Computed values

RPBE//r²SCAN+rVV10 predicts that the reaction Ga(CH3)2* → GaCH3* + CH3* (decomposition of an adsorbed fragment; the group's CH3 moves to a surface Ge atom that is three or more bonds from its site, and its Ga atom bonds to a surface Ge atom that is two bonds from its site) at the two atoms of one dimer (Ge-Ga(CH3)2 and Ge-CH3) on otherwise bare Ge(001)-(2×1) (2.56 nm² simulation cell) (remark: r2SCAN+rVV10 missed its lab check on barriers; may be too high, as neighbouring dimers tilt alike at a saddle) has an Ea of 0.58 eV and a reverse activation barrier Ea(rev) of 0.73 eV. PBEsol on r²SCAN+rVV10 geometries gives the O interstitial at the 180° ferroelectric domain wall on (100) in Pca2₁-Hf₀.₅Zr₀.₅O₂ (reversed tetragonal distortion with in-register polar layers, layered cation order alternating along c, q = -2, site (0, 0, 0.5) of the nonpolar parent cell, 51 Å² of wall per defect) (remark: not checked against measurements; the extra O can hold its layer partly reversed; the wall slides freely from some places; uncorrected for its images' field, which can attract the wall) a defect binding energy at the domain wall, where positive values favor binding of 0.372 eV.